Si (Fd-3m, No. 227), periodically ordered alloy containing 1 Sn_Si per 32 Si lattice sites, I-43m Si31Sn cell, zero net charge, [111] tensile loading, transverse and shear stresses relaxed
functional: RPBE
true tensile stress (at 1% tensile strain): 1.65 GPa
true tensile stress (at 2.5% tensile strain): 4.04 GPa
true tensile stress (at 5% tensile strain): 7.76 GPa
true tensile stress (at 7.5% tensile strain): 11.0 GPa
true tensile stress (at 10% tensile strain): 13.8 GPa
true tensile stress (at 12.5% tensile strain): 15.8 GPa